First-principles data

Task: estimate the AM05 result for Hg4Sb in R-3m (external pressure of 4.5 GPa).
Answer: N(E) within ~0.2 eV of E_F 0.360 states/eV per atom

Task: estimate the DFT-r2SCAN result for L12 FePd3 in Pm-3m (+2.4% biaxial strain in the (110) plane, other dimensions held).
Answer: N(E) within ~0.2 eV of E_F 0.619 states/eV per atom, avg. Fermi velocity v_F 3.835 10⁵ m/s, electron spin polarization in an energy window around E_F -48.66 % and maximum atom-resolved spin moment 3.518 Bohr magnetons
Experiment gives unstrained FePd3 (Cu3Au type, Pm-3m) an ordered moment of 2.86 μB (for Fe).